Computed values

Within r2SCAN+rVV10 shifted to the HSE06 gap, 1T-ZrS$_{2}$ is found to have a zero-frequency electronic refractive index of 2.84, an electronic dielectric constant of 8.09, an index of refraction at 589 nm of 3.30, a long-wavelength birefringence of 0.388, a birefringence value (Δn) at λ = 589 nm of 0.537 and a direct absorption edge (α = 1 μm⁻¹) of 2.50 eV. In experiments on ZrS2 (P-3m1), the refractive index is 3.14 (in the basal plane) and the electronic permittivity is 9.23 (CdI2 type, in the basal plane, 298 K, infrared reflectance).
Within DFT-r2SCAN, Ca$_{8}$Au$_{2}$Ga (Cm) is found to have a shortest Ca–Au bond length of 3.05 Å and a shortest Ca–Ga bond length of 3.19 Å.
Within DFT-r2SCAN, Sc$_{6}$GeSe$_{2}$S$_{3}$ (C2/m) is found to have a bulk elastic modulus of 93 GPa.
Within DFT-r2SCAN, La$_{3}$Ge$_{5}$ (P$\bar{6}$2c) is found to have an ε″ (interband, 3 eV) of 13 and an ε″ (interband, 5 eV) of 9.0.
C$_{10}$H$_{5}$FO$_{3}$ (P$\bar{1}$) was studied in r2SCAN+rVV10, where its K/μ equals 2.21, its longitudinal acoustic velocity equals 3.84 km s⁻¹, its speed of sound (transverse waves) equals 2.04 km s⁻¹, its average speed of sound equals 2.28 km s⁻¹, its characteristic Debye temperature Θ equals 319 K and its amorphous limit of the lattice thermal conductivity equals 0.97 W/(m K).
Within r2SCAN+rVV10, ZnSb$_{2}$ (P4$_{3}$2$_{1}$2) is found to have a shortest Zn–Sb bond length of 2.62 Å.
YCu3Si2 (C2/m) was studied in DFT-r2SCAN, where its mean Y Bader volume equals 15.3 Å^3, its mean Cu Bader volume equals 13.3 Å^3 and its mean Si Bader volume equals 17.8 Å^3.
Within r2SCAN+rVV10, PuTe (Fm-3m) is found to have a net magnetic moment μ of 0.0 μB/atom.
Within DFT-r2SCAN, CoNiIr (Imm2) is found to have an elastic tensor component C$_{11}$ of 425 GPa, an elastic tensor component C$_{12}$ of 182 GPa, an elastic tensor component C$_{13}$ of 98.5 GPa, an elastic tensor component C$_{22}$ of 334 GPa, an elastic tensor component C$_{23}$ of 201 GPa and an elastic tensor component C$_{33}$ of 442 GPa.
Within DFT-r2SCAN, Li2UTa3N6 (C2/m) is found to have a total DOS at the Fermi energy calculated with SOC of 0.28 per eV per atom.
LiFe$_{2}$F$_{6}$ (P4$_{2}$/mnm) was studied in r2SCAN+U, where its main component V$_{zz}$ of the EFG tensor at Li equals -0.067 ×10²¹ V/m², its asymmetry parameter η of the Li EFG tensor equals 0.43, its abs(C$_{Q}$) for Li equals 0.065 MHz, its highest Li NQR frequency equals 0.033 MHz, its main component V$_{zz}$ of the EFG tensor at Fe equals 8.11 ×10²¹ V/m² and its asymmetry parameter η of the Fe EFG tensor equals 0.46.
ZnGaON (Pmc2$_{1}$) was studied in DFT-r2SCAN, where its elastic tensor component C$_{44}$ equals 62.3 GPa, its elastic tensor component C$_{55}$ equals 62.8 GPa and its elastic tensor component C$_{66}$ equals 68.1 GPa.